First-principles data

Ba8 Ni3 O24 Ta4(0001) surface [No. 166], spin polarisation off; r2SCAN+U; E_surf 0.74 J/m^2
F2 Mo1 O4 Sn1 [No. 2]; HSE; calculated smallest direct band-gap energy Eg,dir 4.84 eV; calculated band gap including spin-orbit coupling 4.69 eV
Ti33Ge2Si13 [F222]; r²SCAN; net magnetization 0.00 μB per atom
Nb3ReOs [R-3m]; r²SCAN; G 126 GPa; E 325 GPa